DFT results

Bi-doped SiGe (F-43m, 7.3×10²⁰ cm⁻³, 3.12% of Si sites substituted), ordered alloy, periodic array of neutral dopants, at the undoped r2SCAN lattice, no spin-orbit coupling | HSE06 on r2SCAN geometries (remark: this method missed its lab check) | rigid-band conductivity effective mass of the pure host at the same free-electron density 0.361 mₑ | bare plasma energy for the same number of electrons in the rigid bands of the undoped host 1.67 eV
4H-SiC (P63mc) with Sb on 0.781% of the Si sites (3.8×10²⁰ cm⁻³), periodic array of neutral dopants, site beside 4 C (hexagonal), at the undoped r2SCAN lattice, site symmetry 3m, no spin-orbit coupling | TASK on r2SCAN geometries (remark: the same calculation in HSE06 missed its lab check; another form is close in energy, and other methods may prefer it) | rigid-band conductivity effective mass of the pure host at the same free-electron density 0.391 mₑ | bare plasma energy for the same number of electrons in the rigid bands of the undoped host 1.15 eV
crystalline silicon (Fd-3m) with 9.2×10²⁰ cm⁻³ of boron impurities occupying 1.85% of the lattice sites, periodic array of neutral dopants, at the undoped r2SCAN lattice, no spin-orbit coupling | HSE06 on r2SCAN geometries (remark: this method missed its lab check) | optical effective mass m*_opt (undoped host, rigid bands, same hole concentration) 0.376 mₑ | unscreened plasma frequency ħω_p (rigid-band model of the undoped host, same hole density) 1.84 eV
Nb-doped 2H-MoSe₂ (P63/mmc) with 2% of Mo sites substituted (3.2×10²⁰ cm⁻³), bulk layered crystal, periodic array of neutral dopants, at the undoped r2SCAN+rVV10 lattice, no spin-orbit coupling | LAK on r2SCAN+rVV10 geometries (remark: the same calculation in HSE06 missed its lab check) | optical effective mass m*_opt (undoped host, rigid bands, same hole concentration) 0.944 mₑ | unscreened plasma frequency ħω_p (rigid-band model of the undoped host, same hole density) 0.687 eV
Si (Fd-3m) with Te on 1.56% of the Si sites (7.7×10²⁰ cm⁻³), periodic array of neutral dopants, at the undoped r2SCAN lattice, no spin-orbit coupling | TASK on r2SCAN geometries (remark: the same calculation in HSE06 missed its lab check) | rigid-band conductivity effective mass of the pure host at the same free-electron density 0.360 mₑ | bare plasma energy for the same number of electrons in the rigid bands of the undoped host 2.44 eV
Si₃Ge in the P-4m2 structure with 1.56% substitution of Ge by As (1.9×10²⁰ cm⁻³), ordered alloy, periodic array of neutral dopants, at the undoped r2SCAN lattice, no spin-orbit coupling | r2SCAN (remark: the same calculation in HSE06 missed its lab check) | rigid-band conductivity effective mass of the pure host at the same free-electron density 0.450 mₑ | bare plasma energy for the same number of electrons in the rigid bands of the undoped host 0.759 eV
Si₃Ge in the P-4m2 structure with 2.08% substitution of Si by Te (7.5×10²⁰ cm⁻³), ordered alloy, periodic array of neutral dopants, site beside 2 Si and 2 Ge, at the undoped r2SCAN lattice, site symmetry mm2, no spin-orbit coupling | HSE06 on r2SCAN geometries (remark: this method missed its lab check; another form is close in energy, and other methods may prefer it; the sampled k-points may miss some valleys) | electron effective mass from the plasma frequency (undoped host in jellium, same n) 0.434 mₑ | unscreened plasma frequency of the undoped host with the same number of electrons in a jellium background 2.19 eV
4H-SiC:Sb (P63mc, 1.56% of C sites, [Sb] = 7.6×10²⁰ cm⁻³), periodic array of neutral dopants, site beside 4 Si (hexagonal), at the undoped r2SCAN lattice, site symmetry 3m, no spin-orbit coupling | TASK on r2SCAN geometries (remark: the same calculation in HSE06 missed its lab check; another form is close in energy, and other methods may prefer it) | rigid-band conductivity effective mass of the pure host at the same free-electron density 0.407 mₑ | bare plasma energy for the same number of electrons in the rigid bands of the undoped host 1.60 eV